ordered Ba0.25Sr0.75Au2AlSn (space group I4mm) by GGA-PBEsol -> ΔH_mix relative to BaAu2AlSn (P4/nmm) and SrAu2AlSn (P4/nmm) -0.100 meV/atom